DFT results

When a gallium-on-germanium substitution in TiCoGe (Pnma, No. 62) (sublattice concentration 1/8) is calculated with PET-MAD-S 1.6 (machine-learned potential), the substitution energy is 0.59 eV.

When I substituting for Te (site 2 of 4) in a sheet of TaMoTe4 (1 in 24) is calculated with PBEsol, the substitution energy is -0.21 eV.

When a tantalum-on-titanium substitution in TiFe4In (F-43m, No. 216) (sublattice concentration 1/4) is calculated with r²SCAN (remark: doubtful), the substitution energy is 0.54 eV.

When an arsenic-on-selenium substitution in Ag2CdSiS3Se (Cm, No. 8) (sublattice concentration 1/4) is calculated with r2SCAN+rVV10 (remark: doubtful: it includes the strain energy of another functional's geometry), the substitution energy is 1.51 eV.